Computed values

rearranged form of amorphous SiO2 with free OH, then modified (added HF: 5.5 per nm²), recoil ejection of SiF2 from the surface, kick along the outward normal to the group SiF2 as a whole, which has 2 Si-O bonds to the surface and whose Si lies 2.10 Å below the highest atom, 1.45 nm² cell at 0 K, one trajectory after a recoil of 19.89 eV, the departing fragment being the kicked atoms with any ligands that hung on them, less any that have broken away
functional: r²SCAN molecular dynamics
remark: a learned potential made the glass
highest inward force on the departing fragment: 7.07 eV/Å
rise of the departing fragment at the greatest force: 1.17 Å